Relaxed structures from a DFT study of the aqueous cleavage of the Si-Si bond of Si(OH)3-SiH2F (a cluster model of silicon) by water; 3 further explicit waters

They can include metastable forms and fragments. Learned potentials proposed many of the starting structures.

The reactants' complex (1 F, 13 H, 7 O and 2 Si atoms, singlet), relaxed in B3LYP-D4 in a continuum of water:
23
pbc="F F F"
O 1.747 -1.159 0.668
Si 1.839 0.467 0.486
O 3.433 0.755 0.803
O 1.56 0.965 -1.054
Si 0.479 1.621 2.027
F 1.557 2.575 2.864
O -1.019 -1.886 -2.489
O -0.667 -2.283 0.168
O -1.037 0.802 -1.853
O -1.419 0.259 0.766
H 0.886 -1.621 0.503
H 3.75 1.67 0.753
H 0.635 0.967 -1.407
H -0.462 2.621 1.475
H -0.129 0.807 3.102
H -1.097 -0.906 -2.406
H -1.868 -2.178 -2.855
H -0.833 -2.281 -0.812
H -0.922 -3.158 0.497
H -1.38 0.732 -0.927
H -1.501 1.545 -2.268
H -2.241 0.407 1.258
H -1.311 -0.721 0.704

The products' complex (1 F, 13 H, 7 O and 2 Si atoms, singlet), relaxed in B3LYP-D4 in a continuum of water:
23
pbc="F F F"
O -1.396 -1.571 -1.359
Si -1.639 -0.448 -0.204
O -3.232 -0.354 0.152
O -1.244 1.064 -0.655
Si 0.069 2.836 1.888
F -0.578 1.482 2.553
O 1.737 -2.119 0.655
O 1.267 -1.601 -1.963
O -0.749 -0.937 1.102
O 1.153 1.158 -1.874
H 1.827 1.479 -1.256
H -3.663 -1.111 0.576
H 0.651 3.595 3.015
H 1.104 2.404 0.932
H -1.03 3.579 1.244
H 1.585 -1.898 -1.071
H 1.711 -3.05 0.923
H 1.711 -2.16 -2.618
H -0.467 -1.684 -1.683
H -0.646 -0.281 1.814
H 0.856 -1.756 0.902
H 1.333 0.193 -1.973
H -0.36 1.179 -1.1

An intermediate (1 F, 13 H, 7 O and 2 Si atoms, singlet), relaxed in B3LYP-D4 in a continuum of water:
23
pbc="F F F"
O -2.707 -2.031 -0.594
Si -1.567 -0.945 -1.046
O -1.981 0.443 -0.262
O -0.046 -1.329 -0.635
Si 0.799 -1.247 2.457
F 1.8 0.188 2.568
O 2.081 0.121 -1.505
O -1.499 -0.768 -2.672
O 1.952 1.715 0.462
O -0.404 2.624 0.26
H -2.72 -2.902 -1.017
H -2.918 0.669 -0.154
H 0.19 -1.383 0.376
H -0.133 -0.918 3.616
H 1.721 -2.178 3.234
H 2.072 1.066 -0.342
H 1.338 -0.495 -1.28
H -2.315 -0.581 -3.16
H 2.881 -0.428 -1.531
H 0.996 2.117 0.372
H 1.948 1.156 1.288
H -0.499 3.248 -0.476
H -0.99 1.859 0.04

An intermediate (1 F, 13 H, 7 O and 2 Si atoms, singlet), relaxed in B3LYP-D4 in a continuum of water:
23
pbc="F F F"
O 2.146 1.462 0.639
Si 1.185 0.116 0.808
O 2.392 -0.898 1.484
O 0.141 -0.02 2.113
Si 0.829 -1.331 -0.991
F -0.154 -0.758 -2.187
O -2.154 -1.574 1.8
O -0.359 1.371 0.086
O 0.103 2.167 -2.466
O -2.813 0.295 -0.068
H 1.728 2.277 0.326
H 3.279 -0.82 1.104
H 0.56 -0.46 2.87
H 0.195 -2.6 -0.55
H 2.104 -1.658 -1.681
H -1.875 -2.43 1.442
H -1.317 -1.078 1.953
H -0.189 1.731 -0.823
H -1.279 0.98 0.046
H 0.102 1.285 -2.876
H 0.997 2.511 -2.626
H -2.925 -0.095 -0.948
H -2.695 -0.474 0.545
